First-principles data

We ran PBEsol on r2SCAN geometries on dissolved Rh in WN (space group Pm-3m) (rich limits set by the pure elements or spontaneous vacancies, ignoring other compounds) (remark: not checked against measurements) and found that its W-rich equilibrium activation enthalpy of interstitial diffusion, with its most stable site as the zero of energy is 5.05 eV and its N-rich equilibrium activation enthalpy of interstitial diffusion, with its most stable site as the zero of energy is 6.14 eV.
We ran PBEsol on r2SCAN geometries on dissolved Be in TaN (space group P-62m) (rich limits set by the pure elements or spontaneous vacancies, ignoring other compounds) (remark: not checked against measurements; may not be converged with the cell's size; this route is in doubt) and found that its Ta-rich equilibrium activation enthalpy of interstitial diffusion, with its most stable site as the zero of energy is 3.54 eV and its N-rich equilibrium activation enthalpy of interstitial diffusion, with its most stable site as the zero of energy is 6.23 eV.
When Pd dissolved in molybdenum monocarbide (space group #187) (element-rich limits at μi = μi(pure element) or where a vacancy formation energy reaches zero, other compounds neglected) is calculated with optB86b-vdW on r2SCAN geometries (remark: not checked against measurements), the Mo-rich equilibrium activation enthalpy of interstitial diffusion, with its most stable site as the zero of energy is 7.82 eV and the C-rich equilibrium activation enthalpy of interstitial diffusion, with its most stable site as the zero of energy is 8.27 eV.
We ran PBEsol on r2SCAN geometries on V dissolved in titanium monosilicide (space group #62) (element-rich limits at μi = μi(pure element) or where a vacancy formation energy reaches zero, other compounds neglected) (remark: not checked against measurements) and found that its Ti-rich equilibrium activation enthalpy of interstitial diffusion, with its most stable site as the zero of energy is 4.04 eV and its Si-rich equilibrium activation enthalpy of interstitial diffusion, with its most stable site as the zero of energy is 5.74 eV.
We ran optB86b-vdW on r2SCAN geometries on dissolved Mo in RhSi (space group Pnma) (rich limits set by the pure elements or spontaneous vacancies, ignoring other compounds) (remark: not checked against measurements) and found that its Rh-rich equilibrium activation enthalpy of interstitial diffusion, with its most stable site as the zero of energy is 3.07 eV and its Si-rich equilibrium activation enthalpy of interstitial diffusion, with its most stable site as the zero of energy is 4.63 eV.
We ran PBEsol on r2SCAN geometries on Sb dissolved in divanadium nitride (space group #162) (element-rich limits at μi = μi(pure element) or where a vacancy formation energy reaches zero, other compounds neglected) (remark: not checked against measurements) and found that its V-rich equilibrium activation enthalpy of interstitial diffusion, with its most stable site as the zero of energy is 4.75 eV and its N-rich equilibrium activation enthalpy of interstitial diffusion, with its most stable site as the zero of energy is 6.43 eV.
When Pt dissolved in niobium disilicide (space group #180) (element-rich limits at μi = μi(pure element) or where a vacancy formation energy reaches zero, other compounds neglected) is calculated with optB86b-vdW on r2SCAN geometries (remark: not checked against measurements), the Nb-rich equilibrium activation enthalpy of interstitial diffusion, with its most stable site as the zero of energy is 3.79 eV and the Si-rich equilibrium activation enthalpy of interstitial diffusion, with its most stable site as the zero of energy is 3.67 eV.
We ran DFT-r2SCAN on Pd dissolved in dititanium nitride (space group #136) (element-rich limits at μi = μi(pure element) or where a vacancy formation energy reaches zero, other compounds neglected) (remark: not checked against measurements) and found that its Ti-rich equilibrium activation enthalpy of interstitial diffusion, with its most stable site as the zero of energy is 1.45 eV and its N-rich equilibrium activation enthalpy of interstitial diffusion, with its most stable site as the zero of energy is 3.65 eV.
When Ti dissolved in tantalum hemicarbide (space group #164) (element-rich limits at μi = μi(pure element) or where a vacancy formation energy reaches zero, other compounds neglected) is calculated with optB86b-vdW on r2SCAN geometries (remark: not checked against measurements; a lower, disordered structure isn't counted; this route is in doubt), the Ta-rich equilibrium activation enthalpy of interstitial diffusion, with its most stable site as the zero of energy is 8.93 eV and the C-rich equilibrium activation enthalpy of interstitial diffusion, with its most stable site as the zero of energy is 9.92 eV.
When Mg dissolved in zirconium diboride (space group #191) (element-rich limits at μi = μi(pure element) or where a vacancy formation energy reaches zero, other compounds neglected) is calculated with optB86b-vdW on r2SCAN geometries (remark: not checked against measurements; may not be converged with the cell's size; this route is in doubt), the Zr-rich equilibrium activation enthalpy of interstitial diffusion, with its most stable site as the zero of energy is 9.57 eV and the B-rich equilibrium activation enthalpy of interstitial diffusion, with its most stable site as the zero of energy is 12.73 eV.
We ran DFT-r2SCAN on Cr dissolved in tantalum (space group #229) (remark: this method missed its lab check) and found that its activation energy for interstitial diffusion at equilibrium, referenced to the most stable site is 3.44 eV.
We ran DFT-r2SCAN on Ta dissolved in zirconium carbide (space group #225) (element-rich limits at μi = μi(pure element) or where a vacancy formation energy reaches zero, other compounds neglected) (remark: not checked against measurements) and found that its Zr-rich equilibrium activation enthalpy of interstitial diffusion, with its most stable site as the zero of energy is 10.81 eV and its C-rich equilibrium activation enthalpy of interstitial diffusion, with its most stable site as the zero of energy is 11.95 eV.
We ran optB86b-vdW on r2SCAN geometries on Ir dissolved in zirconium nitride (space group #225) (element-rich limits at μi = μi(pure element) or where a vacancy formation energy reaches zero, other compounds neglected) (remark: not checked against measurements) and found that its Zr-rich equilibrium activation enthalpy of interstitial diffusion, with its most stable site as the zero of energy is 6.80 eV and its N-rich equilibrium activation enthalpy of interstitial diffusion, with its most stable site as the zero of energy is 7.14 eV.
We ran optB86b-vdW on r2SCAN geometries on dissolved Li in Ni3Si (space group Pm-3m) (rich limits set by the pure elements or spontaneous vacancies, ignoring other compounds) (remark: not checked against measurements) and found that its Ni-rich equilibrium activation enthalpy of interstitial diffusion, with its most stable site as the zero of energy is 3.43 eV and its Si-rich equilibrium activation enthalpy of interstitial diffusion, with its most stable site as the zero of energy is 3.89 eV.
We ran optB86b-vdW on r2SCAN geometries on dissolved Be in Mo3Si (space group Pm-3n) (rich limits set by the pure elements or spontaneous vacancies, ignoring other compounds) (remark: not checked against measurements) and found that its Mo-rich equilibrium activation enthalpy of interstitial diffusion, with its most stable site as the zero of energy is 4.77 eV and its Si-rich equilibrium activation enthalpy of interstitial diffusion, with its most stable site as the zero of energy is 3.55 eV.
We ran optB86b-vdW on r2SCAN geometries on Ir dissolved in titanium disilicide (space group #63) (element-rich limits at μi = μi(pure element) or where a vacancy formation energy reaches zero, other compounds neglected) (remark: not checked against measurements) and found that its Ti-rich equilibrium activation enthalpy of interstitial diffusion, with its most stable site as the zero of energy is 5.24 eV and its Si-rich equilibrium activation enthalpy of interstitial diffusion, with its most stable site as the zero of energy is 4.39 eV.